r²SCAN predicts that Ce2O6Th (space group No. 71) has a number of electrons in occupied 5f states per Th atom of 0.6, a normalized first moment of the occupied Th 5f projected density of states about the VBM of -1.25 eV, a number of electrons in occupied 2p states per O atom of 4.6 and a normalized first moment of the occupied O 2p projected density of states about the VBM of -1.61 eV. r²SCAN gives CaGa4Pt2Y (space group No. 38) a number of electrons in occupied 4p states per Ga atom of 2.3 and a mean energy of the filled gallium 4p states measured from the Fermi level of -3.07 eV.